Computed values

Calculations on the sublimation Ho(O2CtBu)3(s) → Ho(O2CtBu)3(g) (chain structure, space group P63/m, an ordered model of a disordered crystal) with rev-vdW-DF2 (remark: this method missed its lab check on differences between like compounds; the volume may be wrong, to judge by measurements) yield a change in zero-point energy on sublimation of -6.1 kJ/mol.